Computed values

With PBEsol, we obtain for a (010) surface slab of HfNi (about 15 Å thick) a lattice constant a of 3.200 Å, a lattice constant b of 4.018 Å, a mean distance to the nearest neighbour of 2.603 Å and a height between the outermost atoms of 12.34 Å.
As measured, TiO2 (Pbca) has a band gap of 3.2 eV (brookite, approximate). Calculations on brookite (titanium dioxide) with r2SCAN yield a calculated band gap of 2.7 eV.
With PBE, we obtain for Sn substituting for Zr in Hf3ZrN4 in Pm-3m (1 in 4) a substitution energy of 6.2 eV.
Calculations on a two-dimensional crystal of PtS2 (platinum disulfide) in P-3m1 (4 layers) with SCAN yield a mean electron effective mass of 0.38 m_e.
Calculations on a (110) surface slab of MnRh (about 8 Å thick, with Ti for the outermost Mn) with PBEsol yield a work function of 4.6 eV.
With PBEsol, we obtain for the (11-20) surface of Sc2V in P-6m2 (4.7 Å film) a density of states within about 0.2 eV of the Fermi level of 1.516 states/eV per atom, a spin polarisation near the Fermi level of -8.25 % and a largest spin moment on one atom of 1.408 μB.
Calculations on MgHgS2 in R3m with PBE+D3(BJ) yield a calculated band gap of 0.7 eV.
With PBEsol, we obtain for Ag2CuSn in P21/m a formation energy of 0.0 eV/atom.
With PBEsol, we obtain for a neutral Zn vacancy (next to 3 S and 1 Se) in MgZn3S3Se in R3m (32-atom cell) a mean outward shift of the defect site's first shell of neighbours of -0.071 Å and a largest shift of a host atom of 0.289 Å.
With vdW-DF2, we obtain for a Hg-on-Ga substitution (Hg_Ga) (site 6 of 8) in Ga4Se3S in P3m1 (1 in 24) (remark: doubtful: it includes the strain energy of another functional's geometry) a substitution energy of 1.3 eV.
With WC, we obtain for PbSb4Te7 in P-3m1 a calculated gap between filled and empty levels of 0.053 eV.
With PBE, we obtain for the (100) surface of GeSi2C2Sn in I-4m2 (3.5 Å film) a mean distance to the nearest neighbour of 1.975 Å, a distance between the film's outermost nuclei of 5.843 Å and a shortest distance between two atoms of 1.786 Å.
With SevenNet-0+D3(BJ) (machine-learned potential), we obtain for a Zn-on-In substitution (Zn_In) in ScCu2InO4 in P-3m1 (under -1% of biaxial strain in the (0001) plane, 1 in 4) a substitution energy of 0.8 eV.
With SCAN, we obtain for Mg4AsBr3Cl2 in P-62m (remark: doubtful) a hole mass (harmonic mean over directions) of 2.980 m_e.
With MACE-MPA-0 (machine-learned potential), we obtain for the (010) surface of PtNiGe2 in Pmc21 (6.0 Å film) a surface energy of 1.3 J/m2.
Calculations on the (100) surface of Cr2AsSb in Pmn21 (5.5 Å film) with LDA (remark: doubtful: it includes the strain energy of another functional's geometry) yield a surface energy of 1.6 J/m2.
With PBE+D3, we obtain for In4Al2P5As in Pm a volume of 25 Å³/atom.
Calculations on a neutral vacant Ga site (Va_Ga) (site 3 of 8) in Ga8Se7S in P1 (32-atom cell, from the pure elements) with PBE+D3(BJ) yield a formation energy of 2.3 eV.
With PBEsol, we obtain for Y4Bi2S3 in P-6m2 a volume of 27 Å³/atom.
Calculations on the (100) surface of Cu3In2AlO6 in C2/m (21.4 Å film) with LDA yield an ionization energy of 5.9 eV.
With HSE06@PBE, we obtain for the (11-20) surface of CaMgS2 in R-3m (3.8 Å film) an ionization energy of 5.7 eV.
Calculations on a two-dimensional crystal of CaHBr (calcium hydride bromide) in P4/nmm (2 layers) with PBEsol+D3(BJ) yield a calculated smallest direct gap of 4.130 eV.
Calculations on Mg4ZrGeO8 in I-4 with MACE-MPA-0+D3(BJ) (machine-learned potential) yield a bulk modulus of 89 GPa.
With LDA, we obtain for the (100) surface of MnSeO3 (manganese selenite) in Pnma (9.0 Å film) (remark: not the ground state) a net magnetic moment of 1.0 μB/atom.